DFT results

Formula & System & Theory & Remark & Log10 of the reaction probability per collision from the gas (300 °C, if the layer doesn't block it) \\
\hline
HCOOH* dissociation into HCOO* + H* on the Rh(111) surface at an acac coverage of 1.9 nm⁻² & 1.57 nm² cell, acac: acetylacetonate & harmonic transition-state theory on r²SCAN+rVV10//rev-vdW-DF2 & the same calculation in rev-vdW-DF2 missed its lab check on clean surfaces' barriers; any barrier to entering the layer is left out; the slab's lower magnetic state isn't used & 0.0 \\